SnSiGe2 (P3m1), at 3 GPa / PBEsol+SOC / volume 24 Å3/atom
CaMgYZn (P4mm) / DFT (r2SCAN) / volume 26 Å3/atom